Formula & Symmetry & Theory & Remark & Result \\
\hline
Mn2Ti3S8 & C2/m & r2SCAN meta-GGA & - & band gap pressure coefficient -5.8 meV/GPa; theoretical bandgap volume deformation potential α$_V$ 0.29 eV; theoretical dE_g^dir/d ln V 0.61 eV; d(log moment)/d(log volume) 0.28; bulk modulus B 50.2 GPa \\
C$_{10}$H$_{11}$N$_3$O$_3$ & #9 & r2SCAN+rVV10 & - & band gap pressure coefficient -96.1 meV/GPa; theoretical bandgap volume deformation potential α$_V$ 1.23 eV; theoretical dE_g^dir/d ln V 1.23 eV; bulk modulus B 12.8 GPa \\
Sr2La2Cr3MoO12 & C2/m & r2SCAN+U & - & band gap pressure coefficient -12.4 meV/GPa; theoretical bandgap volume deformation potential α$_V$ 2.27 eV; theoretical dE_g^dir/d ln V 1.82 eV; d(log moment)/d(log volume) 0.32; bulk modulus B 182 GPa \\
CsBS$_3$O$_{11}$ & #14 & r2SCAN meta-GGA & - & band gap pressure coefficient 107 meV/GPa; theoretical bandgap volume deformation potential α$_V$ -1.28 eV; theoretical dE_g^dir/d ln V -1.05 eV; bulk modulus B 12.0 GPa \\
Cs3Cr2Cl9 & P63/mmc & r2SCAN+U+rVV10 & - & band gap pressure coefficient -49.5 meV/GPa; theoretical bandgap volume deformation potential α$_V$ 0.80 eV; theoretical dE_g^dir/d ln V 0.80 eV; d(log moment)/d(log volume) 0.04; bulk modulus B 16.2 GPa \\
bismuth manganese trioxide & #15 & r2SCAN+U & - & band gap pressure coefficient -58.4 meV/GPa; theoretical bandgap volume deformation potential α$_V$ 5.93 eV; theoretical dE_g^dir/d ln V 5.60 eV; d(log moment)/d(log volume) 0.14; bulk modulus B 102 GPa \\
AuSeO3 & P-1 & r2SCAN+rVV10 & - & band gap pressure coefficient -149 meV/GPa; theoretical bandgap volume deformation potential α$_V$ 3.52 eV; theoretical dE_g^dir/d ln V 3.02 eV; bulk modulus B 23.6 GPa \\
AuN2Te & #2 & r2SCAN+rVV10 & - & band gap pressure coefficient 25.7 meV/GPa; theoretical bandgap volume deformation potential α$_V$ -0.22 eV; theoretical dE_g^dir/d ln V -0.30 eV; bulk modulus B 8.8 GPa \\
RbMnGaF$_6$ & #149 & r2SCAN+U & - & band gap pressure coefficient 3.4 meV/GPa; theoretical bandgap volume deformation potential α$_V$ -0.11 eV; theoretical dE_g^dir/d ln V -0.15 eV; d(log moment)/d(log volume) 0.00; bulk modulus B 32.6 GPa \\
CsTbS$_2$ & #166 & r2SCAN+rVV10 & 4f levels left out & band gap pressure coefficient -42.3 meV/GPa; theoretical bandgap volume deformation potential α$_V$ 2.02 eV; theoretical dE_g^dir/d ln V 1.66 eV; bulk modulus B 47.6 GPa \\
TiV$_2$O$_6$ & #12 & r2SCAN+U & - & band gap pressure coefficient 2.6 meV/GPa; theoretical bandgap volume deformation potential α$_V$ -0.32 eV; theoretical dE_g^dir/d ln V 0.11 eV; d(log moment)/d(log volume) 0.25; bulk modulus B 122 GPa \\
calcium sulphite & #11 & r2SCAN meta-GGA & - & band gap pressure coefficient -9.7 meV/GPa; theoretical bandgap volume deformation potential α$_V$ 0.66 eV; theoretical dE_g^dir/d ln V 0.70 eV; bulk modulus B 68.7 GPa \\